Calculated properties

| Compound | System | Theory | Remark | Isotropic ¹⁷⁷Hf hyperfine coupling a [MHz] | Axial ¹⁷⁷Hf hyperfine coupling b (A∥ = a + 2b) [MHz] |
|---|---|---|---|---|---|
| monoclinic HfO2 | N–N defect pair (N(O)–N(O)), charge +1, spin 1/2, on the O site with 3 Hf at a mean 2.08 Å and the O site with 3 Hf at a mean 2.08 Å, about C1 symmetry, nucleus: Hf with 6 O at 2.05 to 2.25 Å and 1 N at 2.19 Å, 2.19 Å from the atom with the most spin | DD-PBE0 on HSE06 geometries | the isotropic part lacks core polarization | -10.1 | 0.76 |